Simulation summary

Crystal	Symmetry	Functional	Small-sphere absorption in water over the 400–700 nm range [μm²/μm³]	Small-sphere absorption in water over the 700–1350 nm range [μm²/μm³]
orthorhombic La8PdIn2	Immm	r²SCAN	17	4.2
orthorhombic Mg2Ag7In2	Imm2	r²SCAN	16	3.0